Computed values

Task: estimate the r2SCAN result for the (10-10) surface of Ti6SiAs2 [P-62m] (ending in Ti over As).
Answer: outward relaxation of surface Ti atoms relative to the slab center -0.25 angstrom

Task: estimate the r2SCAN result for the (100) surface of KSm(SO4)2·H2O [P21/c] (ending in O (out of OH) over O (out of SO), S (out of SO), O, H (out of OH) and O).
Answer: outward relaxation of surface O atoms relative to the slab center -0.67 angstrom

Q: What does r2SCAN give for the (001) facet of BeGeP$_2$ [I-42d] (terminated by half a plane of P, with BeGe beneath)?
A: The outward relaxation of surface P atoms relative to the slab center is 0.00 angstrom.

Q: What does r2SCAN give for the (0001) facet of Li$_3$SrMnN$_3$ [R-3] (terminated by 3 Li, with 3 N beneath)?
A: The outward relaxation of surface Li atoms relative to the slab center is -0.03 angstrom.

Q: What does r2SCAN give for the (100) facet of TaVO$_5$ [P4/n] (O-terminated, with O and TaVO beneath)?
A: The outward relaxation of surface O atoms relative to the slab center is -0.04 angstrom.

Q: What does r2SCAN give for the (101) facet of RuZn$_3$ [I4/mmm] (terminated by half a plane of Zn, with Zn, Zn and Ru beneath)?
A: The outward relaxation of surface Zn atoms relative to the slab center is -0.07 angstrom.

Q: What does r2SCAN give for the (001) facet of titanite-type CaAlTaO$_5$ (terminated by half a plane of CaAlO, with O beneath)?
A: The outward relaxation of surface Al atoms relative to the slab center is -0.97 angstrom, the outward relaxation of surface O atoms relative to the slab center is -0.20 angstrom and the outward relaxation of surface Ca atoms relative to the slab center is -0.64 angstrom.

Task: estimate the r2SCAN result for the (131) facet of CaY$_5$Se$_6$ [C2/m] (CaY$_5$Se$_6$-terminated, with CaY$_5$Se$_6$ beneath).
Answer: outward relaxation of surface Y atoms relative to the slab center -0.22 angstrom and outward relaxation of surface Ca atoms relative to the slab center -0.04 angstrom

Task: estimate the r2SCAN result for the (20-1) surface of Y4TiO4Se4 [C2/m] (ending in Se over Y).
Answer: outward relaxation of surface Se atoms relative to the slab center 0.00 angstrom

Task: estimate the r2SCAN result for the (0001) facet of FeMoN$_2$ [P6$_3$/mmc] (terminated by half a plane of Fe, with N beneath).
Answer: outward relaxation of surface Fe atoms relative to the slab center -0.24 angstrom

Task: estimate the r2SCAN result for the (100) facet of Ca$_5$Ga$_2$N$_4$ [Cmce] (Ca$_5$Ga$_2$N$_4$-terminated, with Ca$_5$Ga$_2$N$_4$ beneath).
Answer: outward relaxation of surface Ga atoms relative to the slab center -0.20 angstrom and outward relaxation of surface N atoms relative to the slab center -0.09 angstrom

Task: estimate the r2SCAN result for the (101) facet of MgZnO$_2$ [I-42d] (terminated by half a plane of O, with Mg, O and Zn beneath).
Answer: outward relaxation of surface O atoms relative to the slab center -0.21 angstrom

Q: What does r2SCAN give for the (20-1) facet of Y$_2$Mn$_2$B$_2$C [C2/m] (B-terminated, with Mn beneath)?
A: The outward relaxation of surface B atoms relative to the slab center is -0.28 angstrom.

Q: What does r2SCAN give for the (001) facet of Sc$_3$Se$_2$S$_2$ [C2/m] (Se-terminated, with Sc beneath)?
A: The outward relaxation of surface Se atoms relative to the slab center is 0.01 angstrom.

Q: What does r2SCAN give for the (101) facet of YTiSi [P4/nmm] (Si-terminated, with Ti beneath)?
A: The outward relaxation of surface Si atoms relative to the slab center is -0.20 angstrom.

Task: estimate the r2SCAN+rVV10 result for the (111) facet of ZnMn$_2$Te$_4$ [Fd-3m] (terminated by half a plane of Mn, with Zn beneath).
Answer: outward relaxation of surface Mn atoms relative to the slab center -0.40 angstrom